DFT results

[r²SCAN with HSE06 band edges + a polaron self-interaction correction] ordered Mg0.125Zn0.875Se (F-43m, #216), Ba_Zn, ordered-alloy cell, site 4b, Se coordination number 4, mean interatomic distance to these Se atoms 2.47 Å (remark: may be too deep; the host's gap may be too narrow): (1+/0) CTL above the VBM = 0.28 eV, (1+/0) CTL below the CBM = 2.21 eV
[DD-RSH-CAM + a hydrogenic model with r²SCAN's band mass] Aurivillius-phase SrBi2Ta2O9 (Cmc21), Hf on Sr's site (remark: spin-orbit coupling matters here, and is left out; less sure for a partly filled d or f shell): (2+/1+) CTL above the VBM = 4.43 eV, (2+/1+) CTL below the CBM = 0.00 eV, (1+/0) CTL above the VBM = 4.43 eV, (1+/0) CTL below the CBM = 0.00 eV
[r2SCAN meta-GGA] bixbyite In2O3 (Ia-3), Ru on In's site, on the In site with 6 O neighbours at a mean 2.18 Å, net spin 2 μB at charge +1 and 1 μB at charge 0 (remark: one charge would lose its carrier to a band; this method missed its lab check): (1+/0) CTL above the VBM = 1.97 eV, (1+/0) CTL below the CBM = -0.31 eV
[HSE06 hybrid DFT] Al7BN8 (Cm), interstitial Pt, an ordered alloy (remark: a lower state may be missing; spin-orbit coupling matters here, and is left out; less sure for a partly filled d or f shell; the host's gap may be too narrow; this method missed its lab check): (4+/2+) CTL above the VBM = 0.51 eV, (4+/2+) CTL below the CBM = 4.53 eV, (2+/1+) CTL above the VBM = 0.78 eV, (2+/1+) CTL below the CBM = 4.27 eV, (1+/0) CTL above the VBM = 1.34 eV, (1+/0) CTL below the CBM = 3.71 eV
[HSE06 hybrid DFT] hexagonal lanthanum oxide, Co_i (remark: a lower state may be missing; less sure for a partly filled d or f shell; r2SCAN misplaces the host's 4f levels; an unsure finite-size correction; a charge may not be stable; the carriers may be the host's own; the host's gap may be too narrow; this method missed its lab check): (5+/4+) CTL above the VBM = 0.40 eV, (5+/4+) CTL below the CBM = 4.84 eV
[r²SCAN with HSE06 band edges] CuAu-ordered Ga0.5Al0.5As (P-4m2, #115), Si_i, ordered phase of the alloy (remark: a lower state may be missing; a charge may not be stable): (0/1−) CTL above the VBM = 1.68 eV, (0/1−) CTL below the CBM = 0.17 eV, (1−/2−) CTL above the VBM = 1.69 eV, (1−/2−) CTL below the CBM = 0.15 eV
[r²SCAN with HSE06 band edges] Si2CN4 (Aea2), Ta on C's site (remark: spin-orbit coupling matters here, and is left out; less sure for a partly filled d or f shell; an unsure finite-size correction; the carriers may be the host's own; a charge may not be stable; the host's gap may be too narrow; this method missed its lab check): (2−/3−) CTL above the VBM = 4.44 eV, (2−/3−) CTL below the CBM = 1.33 eV
[HSE06 hybrid DFT] ordered Ga0.5Al0.5Sb (P-4m2, #115), Co_Al, ordered phase of the alloy (remark: spin-orbit coupling matters here, and is left out; may be too deep; less sure for a partly filled d or f shell; this method missed its lab check): (0/1−) CTL above the VBM = 0.09 eV, (0/1−) CTL below the CBM = 1.00 eV